Computed values

- cubic Y3Al [Pm-3m]: r2SCAN meta-GGA elastic modulus c11 84.1 GPa, elastic modulus c12 31.2 GPa, elastic modulus c44 37.1 GPa